Computed values

Crystal & Symmetry & Method & Result \\
\hline
tetragonal Rb$_4$U$_3$PuO$_{12}$ & I4/mmm & HSE06 & largest sphere-integrated Pu moment magnitude 3.65 μ_B; largest sphere-integrated U moment magnitude 0.89 μ_B \\
triclinic C$_{18}$H$_{15}$CrNO$_3$ & P$\bar{1}$ & r²SCAN+rVV10 & electron effective mass for density of states calculations 6.2 mₑ; electron effective density of states (Nc) at 300 K 3.9e+20 cm^-3; energy separation to the next conduction band 0.03 eV; m*$_{DOS}$,h 16 mₑ; N$_V$ (300 K) 1.7e+21 cm^-3; VB1–VB2 splitting 0.00 eV \\
NdRh3C & Pm-3m & r2SCAN & modulus of elasticity in shear 70.7 GPa; E 190 GPa; Poisson's ratio (μ) 0.34; mass per unit volume 10.4 g/cc; bulk modulus (K) 202 GPa; universal elastic anisotropy index 0.00 \\
La3RuSb & Pnma & r²SCAN+rVV10 & plasma frequency ω$_p$ 1.73 eV; root-mean-square Fermi velocity 2.32 ×10⁵ m/s; ρλ 40.7 ×10⁻¹⁶ Ω m²; smallest intraband plasma frequency 1.17 eV; ω$_p$,max 1.99 eV; ρ × λ (best axis) 30.4 ×10⁻¹⁶ Ω m² \\
monoclinic LaYb$_4$O(BO$_3$)$_3$ & Cm & r2SCAN & Yb 4f PDOS per atom integrated over occupied states 13.8; occupied Yb 4f band centre relative to the VBM -0.17 eV; B 2p PDOS per atom integrated over occupied states 1.1; occupied B 2p band centre relative to the VBM -8.88 eV; O 2p PDOS per atom integrated over occupied states 4.9; occupied O 2p band centre relative to the VBM -7.08 eV \\
orthorhombic BaRh$_2$Ga$_3$ & Cmcm & r2SCAN & interband part of Im ε(ω) at a photon energy of 3 eV 7.3; interband part of Im ε(ω) at a photon energy of 5 eV 6.1 \\
L21 YAg$_2$In & - & r2SCAN & real part of the dielectric constant at a wavelength of 633 nm -0.50; Im(ε) at 633 nm 24 \\
ScMgRuPd & P4mm & r2SCAN & mean Bader charge on scandium atoms 1.51 e; mean Bader charge on magnesium atoms 1.57 e; mean Bader charge on ruthenium atoms -1.70 e; mean Bader charge on palladium atoms -1.38 e \\
orthorhombic Hf$_2$ZrIn$_3$ & Cmmm & r2SCAN & enthalpy of formation -0.32 eV/atom \\
rhombohedral NbCo$_4$Ga$_3$ & R$\bar{3}$m & r2SCAN & Ga 4p PDOS per atom integrated over occupied states 2.4; DOS-weighted average of E − E$_F$ over occupied Ga 4p states -4.13 eV \\
orthorhombic RbAg$_2$NbSe$_4$ & Ama2 & r²SCAN+rVV10 & theoretical bandgap 1.68 eV \\
trigonal SrCaNiF$_6$ & P$\bar{3}$1c & r²SCAN+U & Ni 3d PDOS per atom integrated over occupied states 8.1; occupied Ni 3d band centre relative to the VBM -1.35 eV; F 2p PDOS per atom integrated over occupied states 5.8; occupied F 2p band centre relative to the VBM -2.41 eV \\
tetragonal La$_2$MgZn$_2$ & P4/mbm & r2SCAN & enthalpy of formation -0.26 eV/atom \\
RaMn(PO4)F2 & P21/c & r²SCAN+U & F 2p PDOS per atom integrated over occupied states 5.7; occupied F 2p band centre relative to the VBM -3.84 eV \\
hexagonal TiWP & P$\bar{6}$2m & r2SCAN & mean atoms-in-molecules (AIM) basin volume for Ti 9.5 Å3; mean atoms-in-molecules (AIM) basin volume for W 16.7 Å3; mean atoms-in-molecules (AIM) basin volume for P 16.6 Å3 \\
monoclinic RbAg(NO$_3$)$_2$ & P2$_1$/c & r2SCAN & electron effective mass 2.50 mₑ \\